Computed values

α-tin monoxide; r²SCAN+rVV10; E_f: -1.43 eV atom⁻¹; vs experiment: formation enthalpy = -285.8 kJ/mol, or -1.481 eV/atom (298 K)
Ta2N [P-31m]; r²SCAN, from the optical spectrum; free-carrier plasma energy: 4.02 eV
SrLa₂O₄ (strontium lanthanum oxide) [No. 64]; HSE06; calculated band gap: 4.19 eV
Y₂NiZnSi₂ (yttrium nickel zinc silicide) [No. 187]; r2SCAN; E_f: -0.77 eV atom⁻¹
Zn₄BeS₅ (zinc beryllium sulfide) [No. 119]; r2SCAN; magnetic moment per atom: 0.00 Bohr magnetons per atom
TmAgSe₂ (thulium silver selenide) [No. 19]; r2SCAN; modulus of rigidity: 25 GPa; elastic modulus (E): 67 GPa
(100)-oriented Cu2 S1 Se2 Si1 surface [No. 36]; r2SCAN; specific surface energy: 0.17 J/m^2
Mn₃NiP₂ (manganese nickel phosphide) [No. 189]; r2SCAN; K0: 100 GPa
cesium ruthenate (Cs₂RuO₄) [No. 62], gap: HSE06, wavelength: 589, thickness: 200; r²SCAN with independent particles and HSE06's gap; α at λ = 589 nm: 0.00 per μm; photovoltaic efficiency limit for an absorber thickness of 200 nm: 3.8 %; ion-clamped dielectric constant within the independent-particle approximation (IPA): 3.42
Sr₇Pb₃N₂ (strontium lead nitride) [No. 65]; r2SCAN; modulus of rigidity: 30 GPa; elastic modulus (E): 71 GPa
Ta₂Se (tantalum selenide) [No. 194]; r²SCAN+rVV10, from the optical spectrum; free-carrier plasma energy: 4.71 eV
BaBi₂O₆ (barium bismuth oxide) [No. 162]; r²SCANh, of the electrons alone, at long wavelengths; n_max − n_min: 0.265; RI: 1.937